How well do first-principles methods describe K2Mn3(AsO4)3 (C2/c)?

Density
- calculated, r2SCAN+U: 4.22 g/cm³
- experiment: 4.3 g/cm³ (calculated from X-ray cell)
- experiment: 4.28 g/cm³ (directly measured density)